Within r²SCAN, a thin film exposing the (001) face of Mg2Pd2Ga3 intermetallic (~12 Å thick, indexed on the ordered crystal's axes, outermost Ga replaced by Zn) is found to have a work function of 4.00 eV. Within r2SCAN+SOC, the (11-20) surface of NbW2AlN4 (P3m1) (4.5 Å film) is found to have an ionization energy of 3.42 eV. Within mTASK, the (001) surface of LuMoO4Cl (P-1) (13.0 Å film) is found to have an electron affinity of 4.91 eV. A substitutional Bi impurity at the Pb site (BiPb) in MgPbF6 (magnesium lead fluoride) (R-3, No. 148) (substitution level 1/4) was studied in DFT-LDA, where its net spin moment of the cell equals 0.999 μB and its largest spin moment on one atom equals 0.221 μB.